BaSr3O8 (barium strontium oxide) in Pmm2 by DFT-r2SCAN -> longest distance from O to its first shell of neighbours 1.515 Å
bismuth niobate (BiNbO4) in C2/c, +1.5% biaxial strain in the (010) plane by DFT-HSE06 -> longest distance from O to its first shell of neighbours 1.919 Å, strain normal to the (010) plane -1.280 %
HfZr2TiO8 in C222, -1.5% biaxial strain in the (010) plane by DFT-PBEsol -> longest distance from O to its first shell of neighbours 2.185 Å, strain normal to the (010) plane 2.122 %
GdFeO3-type lanthanum titanium trioxide by DFT-r2SCAN -> longest distance from O to its first shell of neighbours 2.019 Å
In2GaAlO6 in Cm, +1% biaxial strain in the (010) plane by DFT-r2SCAN -> longest distance from O to its first shell of neighbours 2.183 Å, strain normal to the (010) plane -0.583 %
Cu3AgNb4O12 (copper silver niobium oxide) in P1, at 5 GPa by DFT-r2SCAN -> longest distance from O to its first shell of neighbours 2.220 Å, change in volume -2.611 %
scandium dioxide (ScO2) in C2/m, -2.4% biaxial strain in the (001) plane by DFT-HSE06 -> longest distance from O to its first shell of neighbours 2.171 Å, strain normal to the (001) plane 2.370 %